First-principles data

We ran r²SCAN+rVV10 on SnCdCu<sub>2</sub>SeS<sub>3</sub> [Cm] and found that its formation energy is -0.50 eV per atom. When AlY<sub>5</sub>Te<sub>4</sub> [I4/m] is calculated with r²SCAN, the formation energy is -1.35 eV per atom.